formula & space group & system & method & result \\
\hline
Sr$_2$HfSnO$_6$ & C2/m, monoclinic & - & LDA & volume 13.0 Å³/atom \\
NiCuIn & P3m1, trigonal & under 10 GPa & RPBE & density of states within about 0.4 eV of the Fermi level 0.472 states/eV per atom \\
SnGe$_5$N$_8$ & Pm, monoclinic & - & PET-OMat-S (machine-learned potential) & formation energy -0.01 eV/atom \\
PbZnSe$_2$ & P3m1, trigonal & - & PBE & electron effective mass 0.37 m_e \\
CaNi$_2$Se$_4$ & Fd-3m, cubic & - & PBEsol & magnetic moment 0.15 μB/atom \\
HgZn$_2$SeTe$_2$ & I-4m2, tetragonal & - & PBEsol+D3(BJ) & elastic constant C13 46.29 GPa; elastic constant C33 65.14 GPa; elastic constant C44 22.10 GPa; Poisson's ratio (Hill average) 0.359; longitudinal speed of sound in a polycrystal 3.378 km/s; transverse speed of sound in a polycrystal 1.586 km/s \\
MnZrO$_3$ & R-3, rhombohedral & - & PBEsol & volume 12.0 Å³/atom \\
4H-GaSe & - & +1.2% biaxial strain parallel to (0001) & r2SCAN+D3(BJ)-ATM & lowest optical phonon at the zone centre (negative if imaginary) 11.97 cm⁻¹ \\